r²SCAN run on RuB2 in Pmmn, +1% biaxial strain in the (100) plane finished: first-shell B bond distance (max.) = 1.890 Å, strain perpendicular to the (100) plane = -0.643 %
r²SCAN run on CrB-type niobium monoboride, (001) in-plane biaxial strain of +1.6% finished: first-shell B bond distance (max.) = 1.868 Å, strain perpendicular to the (001) plane = -0.809 %